Calculated properties

r2SCAN predicts that Y2Th2N3 [R-3m] has a formation energy of -1.51 eV/atom.
r2SCAN gives TmOs2 [P63/mmc] a resistivity at 300 K of 80.7 μΩ cm.